Simulation summary

crystal & case & functional & remark & mean nearest-neighbor distance of Al [Å] & displacement of Al from the lattice site [Å] & mean nearest-neighbor distance of the replaced atom in the undoped host [Å] \\
\hline
ZnTe (F-43m) with 6.25% of the Zn atoms replaced by Al (1.1×10²¹ cm⁻³) & ordered neutral dopants, undoped-host lattice (r2SCAN+rVV10), site sym. -43m & r²SCAN & not checked against measurements & 2.661 & 0.00 & 2.633 \\